DFT (r2SCAN) predicts that MgY2 [P4/mmm] has a resistivity times mean free path, ρλ (along c) of 18.51 10⁻¹⁶ Ω m².
DFT (r2SCAN) gives BaSrCu2Si2 [P-3m1] (on the lattice of BaCaCu2Si2) a resistivity times mean free path, ρλ (along c) of 53.05 10⁻¹⁶ Ω m².
DFT (r2SCAN) predicts that YZnCuSi<sub>2</sub> [I-4m2] has a resistivity times mean free path, ρλ (along c) of 21.98 10⁻¹⁶ Ω m².
DFT (PBEsol) predicts that MoRh<sub>5</sub> [P-62m] (lattice parameters set to MoPd<sub>5</sub> values) has a resistivity times mean free path, ρλ (along c) of 5.028 10⁻¹⁶ Ω m².